First-principles data

Formula  Space group  Theory  Average Bader volume per Co atom [Å3]  Average Bader volume per C atom [Å3]  Average Bader volume per N atom [Å3]  Average Bader volume per H atom [Å3]  Average Bader volume per Cl atom [Å3]
C4H12Cl2CoN20  P4nc  r²SCAN+rVV10  9.0  4.8  12.8  2.6  26.3